First-principles data

gaseous SiF3(NCO)⁺, doublet, cation of: trifluoro(isocyanato)silane by ωB97X-D3(BJ) -> zero-point energy 0.588 eV, highest harmonic wavenumber 1919 cm-1
gaseous PbH, name: lead monohydride by ωB97X-D3(BJ) -> zero-point energy 0.103 eV, harmonic wavenumber 1654 cm-1
gaseous MgCp(NHMe), name: (cyclopentadienyl)(methylamido)magnesium by ωB97X-D3(BJ) -> zero-point energy 3.748 eV
gaseous Mo(cod)(CO)4⁺, doublet, cation of: tetracarbonyl(1,5-cyclooctadiene)molybdenum by ωB97X-D3(BJ) -> zero-point energy 5.951 eV
gaseous Sn(OH)(acac)⁺, doublet, cation of: (acetylacetonato)(hydroxo)tin by ωB97X-D3(BJ) -> zero-point energy 3.380 eV
gaseous AsO2I⁻, doublet, anion of: iododioxoarsenic by ωB97X-D3(BJ) -> zero-point energy 0.165 eV
gaseous Ru(allyl)Br, name: (allyl)bromoruthenium by ωB97X-D3(BJ) -> zero-point energy 1.949 eV
gaseous ScCp3, name: tris(cyclopentadienyl)scandium by ωB97X-D3(BJ) -> zero-point energy 6.956 eV
gaseous B(SH)⁻, doublet, anion of: (sulfanyl)boron by ωB97X-D3(BJ) -> zero-point energy 0.220 eV
gaseous AlCl(OEt)⁺, singlet, cation of: chloro(ethoxo)aluminium by ωB97X-D3(BJ) -> zero-point energy 1.967 eV
gaseous MoH2⁺, sextet, rearranged, cation of: molybdenum dihydride by ωB97X-D3(BJ) -> zero-point energy 0.363 eV
gaseous GeCl2(OMe), name: dichloro(methoxo)germanium by ωB97X-D3(BJ) -> zero-point energy 1.221 eV, lowest harmonic wavenumber 64 cm-1, highest harmonic wavenumber 3148 cm-1
gaseous CF3CHFCHF2⁻, doublet, much stretched, anion of: 1,1,1,2,3,3-hexafluoropropane by ωB97X-D3(BJ) -> zero-point energy 1.446 eV
gaseous SnClBr⁺, doublet, cation of: bromochlorotin by ωB97X-D3(BJ) -> zero-point energy 0.048 eV
gaseous HfCl3(OSiH3)⁺, doublet, cation of: trichloro(siloxo)hafnium by ωB97X-D3(BJ) -> zero-point energy 0.780 eV
gaseous InCl2(NEt2)⁻, doublet, anion of: dichloro(diethylamido)indium by ωB97X-D3(BJ) -> zero-point energy 3.806 eV